Computed values

crystal; space group; functional; hyperbolic bandwidth [eV]; average interband ε₂ between 800 and 2500 nm
hexagonal AlMg₁₄Sb; P6̄m2; r2SCAN; 0.00; 85
ThSi2-type barium digermanide; -; r2SCAN; 0.00; 28
MoNiPt2; Pmmm; r2SCAN; 0.00; 49
tetragonal Ga₄AgIr₃Sr₂; P4̄m2; r2SCAN; 0.00; 43
rhombohedral Zn₂Mg₁₅La₂; R3̄m; r2SCAN; 0.00; 61
orthorhombic CuPd₅Sc₆; Immm; r2SCAN; 0.00; 12
Ag2InGa6; C2/m; r2SCAN; 0.00; 74
LaNi2Ge; Pmma; r2SCAN; 0.00; 38
La8Cu2Al; C2/m; r2SCAN; 0.00; 57
hexagonal In₂Pd₃Na₃; P6̄2m; r2SCAN; 0.00; 25
orthorhombic Ga₈Au₂Pt₃; Cmmm; r2SCAN; 0.00; 49
tetragonal ZnPt₄Sr₂Ge₃; P4̄m2; r2SCAN; 0.00; 34
orthorhombic Al₄Pd₂ScCa; Amm2; r2SCAN; 0.00; 32
orthorhombic In₃Rh₃Mg₂; Immm; r2SCAN; 0.00; 24
tetragonal GaZn₂Ir₂; P4/mbm; r2SCAN; 0.97; 10
monoclinic Mo₂WTa₈; C2/m; r2SCAN; 0.00; 40
orthorhombic Ga₅Au₃Sr; Cmcm; r2SCAN; 0.00; 54
tetragonal GaNi₇B₂; I4/mmm; r2SCAN; 0.00; 54
Sr2RhPtZn; Imm2; r2SCAN; 0.00; 22
orthorhombic Ga₄AgPdY₂; Amm2; r2SCAN; 0.00; 35
hexagonal Zn₃Ni₂La; P6/mmm; r2SCAN; 0.00; 34
orthorhombic Ir₆Zr₅Mg; Immm; r2SCAN; 0.00; 33
tetragonal Al₄Mg₈Ba; I4/mmm; r2SCAN; 0.00; 62
orthorhombic NbSrO₃; Imma; r2SCAN; 0.00; 0.29